Simulation summary

When a Ga atom (bonded to 3 N at 1.91 to 1.94 Å and 1 Cl at 2.19 Å; bonded to the added Cl; 1.1 Å into the GaN from the interface at the Ga face (0001) of GaN) at a Ga dangling bond (backed by three N) with added Cl (charge 0; 0.1 Å into the GaN from the interface at the Ga face (0001) of GaN) in a stack of Al₂SiO₅ on (0001)-oriented GaN is calculated with HSE06 (remark: one small model of the interface; includes a wider rearrangement of the stack), the intrinsic-atomic-orbital (IAO) charge of Ga (ground state) is 0.81 e.

We ran HSE06 on Ti on Ga's site next to a vacancy of O in beta-Ga2O3 [C2/m] (on the Ga site with 6 O neighbours at a mean 2.00 Å and the O site with 4 Ga neighbours at a mean 2.01 Å, net spin 0 μB at charge +3 and 1 μB at charge +2) (remark: one charge is never the lowest (negative U); the pair isn't bound at some charges; the host also self-traps holes; such values missed their lab check) and found that its emission width at 0 K (hole capture at charge +2) is 0.57 eV.

When Al-site Ta (Ta_Al) in wurtzite AlN [#186] (charge state +1, 1 unpaired electron, free-carrier scattering neglected, directionally averaged) is calculated with PBEsol (partly with r2SCAN force constants) + T-matrix and Boltzmann transport (remark: the same calculation in r2SCAN missed its lab check on dopants that give free carriers; the defect's scattering is probably a little low; leaves out scattering by the defect's spin or reorientation; from a small supercell, whose images affect the defect strongly; the force constants are rough; sensitive to a small gap between the defect's levels), the threshold defect concentration (lowering the lattice thermal conductivity at 300 K by 10%) is 1.3e+18 cm⁻³ and the threshold defect concentration (lowering the lattice thermal conductivity at 300 K by 50%) is 3.2e+19 cm⁻³.

When an In atom (bonded to 5 O; 2.72 Å from the defect) at interstitial H (charge -1; as a hydroxyl; nearest metals In at 2.6 Å, In at 2.7 Å, Ga at 2.7 Å, In at 2.8 Å and In at 3.0 Å) in amorphous In-Ga-Zn oxide (In:Ga:Zn = 2:1:2) is calculated with LAK on r2SCAN geometries (remark: such values missed their lab check, which had only other elements; a learned potential made the glass; it may ionize in a larger cell; metals trap two of the electrons, and in HSE06 such forms are almost never as stable as charge +1; includes a lasting rearrangement of the glass), the quadrupole coupling C_Q of ¹¹⁵In is 265 MHz.

We ran r2SCAN on HSE06 geometries on Sn-site Ca (Ca_Sn) in rutile SnO₂ (charge -1, spin 1/2, about Cs symmetry, nucleus: Sn with 6 O at 2.05 to 2.07 Å, 4.72 Å from the atom with the most spin, mean of 2 alike) and found that its net spin on the atom (in its Voronoi cell) is 0.000 electrons.

We ran LAK with a full core hole on r2SCAN geometries on an O atom (neighbours Ga at 1.82 Å (which has 4 O), Ga at 1.93 Å (4 O), In at 2.08 Å (5 O); 2.7 Å from the defect) at an O vacancy (charge +2; the missing O was bonded to 2 In and 1 Ga; nearest metals In at 2.0 Å, In at 2.4 Å, Ga at 2.6 Å, Ga at 3.0 Å and Ga at 3.4 Å) in a-InGaZnO (In:Ga:Zn = 3:2:1) (1 eV broadening applied, energy calibrant: measured ZnO peak) (remark: such values missed their lab check; a learned potential made the glass) and found that its onset of the O K-edge absorption (where the cross-section reaches 0.25 Mb) is 532.52 eV, its centroid of the O K-edge absorption (over 528 to 548 eV) is 538.52 eV, its peak energy of the O K-edge absorption (1st of 3 peaks) is 534.2 eV, its peak energy of the O K-edge absorption (2nd of 3 peaks) is 536.5 eV and its peak energy of the O K-edge absorption (3rd of 3 peaks) is 543.5 eV.

When the recoil ejection of HfF from the surface of fluorinated monoclinic HfO₂(-111) surface with 18.3 F atoms per nm² (centre-of-mass kick of 12.42 eV on HfF along the outward normal, anchored by 4 Hf-O and 4 Hf-F bonds, Hf 2.02 Å under the highest atom, 1.31 nm² cell, 0 K, one trajectory, fragment defined as the kicked atoms plus attached ligands, excluding any that came off) is calculated with r2SCAN molecular dynamics (remark: may be off, as the trajectory didn't conserve energy well), the greatest force pulling the departing fragment back is 4.61 eV/Å and the rise of the departing fragment at the greatest force is 2.59 Å.

When Hf₀.₇₅Zr₀.₂₅O₂ in the tetragonal P42/nmc phase with 6.25% titanium substitution on the cation sublattice (σ = 0, single SQS configuration, Hf₂₃Zr₇Ti₂O₆₄) is calculated with HSE06 (remark: not checked against measurements; the tetragonal cell is distorted, and is tetragonal only on average), the calculated band gap (counting any defect levels) is 5.3 eV.